Computed values

formula  case  functional  remark  Cl 2p3/2 core-level shift (CLS) from the line of Cl bound to Zr in gas-phase ZrCl₄ [eV]  ΔBE_initial(Cl 2p3/2) vs. Cl bonded to Zr in ZrCl₄(g) [eV]  final-state term of ΔBE(Cl 2p3/2) vs. gas-phase ZrCl₄ (reference Cl bonded to Zr) [eV]
(001) facet of monoclinic-phase HfO₂, fluorinated to 7.6 bridging F per nm²  Cl atom (bonded to Zr, and to Hf of the surface; one of 2 alike) of intact adsorbed ZrCl4, θ = 0.95 nm⁻²  r2SCAN ΔSCF on r2SCAN+rVV10 geometries  not checked against measurements; one of several forms of this termination; the surface is metastable, as it has a lower form  -1.32  -0.22  -1.10